Computed values

BaZrPd2Sb2 in P-3m1, (11-20) surface, 9.1 Å film by optPBE-vdW → density of electronic states g(E) within roughly 0.2 eV on either side of the Fermi level 0.407 states/eV per atom
AgGeSiP3 in Cm, (010) surface, 5.6 Å film by r²SCAN+SOC → density of electronic states g(E) within roughly 0.2 eV on either side of the Fermi level 0.366 states/eV per atom